DFT results

When SiN(CH₃)₂_ad → N(CH₃)₂_ad + Si_ad on Si-terminated Mo₅Si₃ (110) is calculated with rev-vdW-DF2 (remark: not checked against measurements), the reaction energy (each species adsorbed separately) is 0.06 eV.

When the reaction RuO(dmbd)* → RuO* + dmbd* on Ru(10-15) (dmbd: 2,3-dimethylbutadiene) is calculated with optB88-vdW//rev-vdW-DF2 (remark: this method puts whole depositions too far uphill), the reaction energy (each species adsorbed separately) is -0.66 eV.

When the reaction AlHF* → AlH* + F* on Al/Rh-terminated RhAl(110) is calculated with r2SCAN+rVV10//rev-vdW-DF2 (remark: this method puts whole depositions too far uphill; a bond is so stretched that an adsorbate may be little more than its pieces), the reaction energy (each species adsorbed separately) is 1.45 eV.

We ran HSE06-D3(BJ)//r2SCAN+rVV10 on the reaction O-H* + MoO2Cl2 → O-MoO2Cl* + HCl at a full inhibitor layer of methanethiol (bound by MeSH + OH* → CH3S* + H2O; 4.5 per nm²), less one molecule per cell, on a-Al₂O₃ (7.2 OH/nm²) (1.11 nm² surface unit cell) (remark: not checked against measurements; one patch of a glass that a learned potential made; the separated products may be too high; the slab has a lower form) and found that its reaction energy (from the separated reactants to the separated products) is -0.51 eV.

We ran RPBE//rev-vdW-DF2 on *MoOF → *MoF + *O over Mo(111) (remark: this method puts whole depositions too far uphill) and found that its reaction energy (each species adsorbed separately) is 0.24 eV.

We ran ωB97M-V//r2SCAN+rVV10 on the reaction O-H* + Ru(EtCp)2 → O-Ru(EtCp)* + EtCpH (Ru(EtCp)2 = bis(ethylcyclopentadienyl)ruthenium) at a full inhibitor layer of (dimethylamino)trimethylsilane (bound by SiMe3(NMe2) + H* → SiC3H9* + C2H7N; 2.8 per nm²) on a-SiO₂ (4.1 OH/nm²) (1.45 nm² surface unit cell) (remark: not checked against measurements; one patch of a glass that a learned potential made; the slab has a lower form) and found that its reaction energy (from the separated reactants to the adsorbed products) is 2.68 eV and its reaction energy (from the separated reactants to the separated products) is 2.41 eV.

We ran r2SCAN+rVV10 on the reaction O-H* + HfI4 → O-HfI3* + HI on amorphous MoO₃, OH coverage 4.1 nm⁻² (native MoOx model) (1.46 nm² surface unit cell) (remark: not checked against measurements; one patch of a glass that a learned potential made) and found that its reaction energy (from the separated reactants to the adsorbed products) is -1.21 eV.

When the reaction Si-H + CH3OH → Si-OCH3 + H2 of one molecule with one Si-H bond in hydrogenated amorphous silicon nitride (SiN:H) with 20% H (modelled as Si44N62H26) (at one 1.48 Å bond picked as typical, with the attacked Si bonded to 1 H and 3 N, and the leaving H to 1 Si) is calculated with r2SCAN+rVV10 (remark: this method missed its lab check on reaction energies; the glass is a bond-switching model), the reaction energy (from the free gas and the empty glass, with the by-product removed to the gas, negative if favourable) is -0.64 eV.

When the etch step (*Si)SiF3 → *SiF + SiF2(g) (SiF2 leaving) on Si(111) whose top-layer Si atoms each carry one H (surface unit cell of 1.15 nm²) is calculated with ωB97M-V//r2SCAN+rVV10 (remark: r2SCAN+rVV10 missed its lab check on desorption), the reaction energy (to the separated products) is 2.03 eV and the desorption energy of the gaseous product is 0.27 eV.

We ran rev-vdW-DF2 on the loss of one I atom from adsorbed SiH₃I to the Si/Ti-terminated Ti₅Si₃(0001) surface, leaving SiH₃* and I* (remark: not checked against measurements; the program warned about an electronic state; an adsorbate has partly split) and found that its reaction energy (each species adsorbed separately) is -1.52 eV.

We ran RPBE//rev-vdW-DF2 on the reaction CoCp(CO)2* + H* → Co(CO)2* + CpH* on Co/Si-terminated CoSi(100) (remark: this method puts whole depositions too far uphill) and found that its reaction energy (each species adsorbed separately) is -0.46 eV.

We ran optB88-vdW//rev-vdW-DF2 on the reaction SiH2N(C(CH3)(NCH(CH3)2))(CH(CH3)2)* → iPr-amd* + SiH2* on Ni/Si-terminated NiSi(010) (axes b < a < c) (iPr-amd: N,N'-diisopropylacetamidinate) (remark: not checked against measurements) and found that its reaction energy (each species adsorbed separately) is -0.57 eV.

We ran RPBE//rev-vdW-DF2 on the loss of one H atom from adsorbed CH₃C to the Al/Co-terminated CoAl(110) surface, leaving CH₂C* and H* (remark: not checked against measurements) and found that its reaction energy (each species adsorbed separately) is -0.02 eV.

When the decomposition CH₃N(CH₂)CHCHN(CH₃)CH₃* → CH₃N(CH₂)CHCHN(CH₂)CH₃* + H* over Ni-terminated δ-Ni₂Si(100), indexed with b < a < c is calculated with rev-vdW-DF2 (remark: not checked against measurements), the reaction energy (each species adsorbed separately) is 0.05 eV.

When the reaction BuPO3H2 → O2P(OH)Bu* + H* (by O-H scission, on the surface's metal atoms; BuPO3H2 = butylphosphonic acid) on bare cubic TaN(100), distorted (1.54 nm² surface unit cell) is calculated with rev-vdW-DF2//r2SCAN+rVV10 (remark: not checked against measurements; a structure isn't fully relaxed; its electronic state is in doubt; the ideal slab's distortion is peculiar to this cell), the reaction energy (from the separated reactants to the adsorbed products) is -4.14 eV.

When *CH₃OH → *CH₃O + *H over Ni(111) is calculated with RPBE//rev-vdW-DF2 (remark: not checked against measurements), the reaction energy (each species adsorbed separately) is -0.31 eV.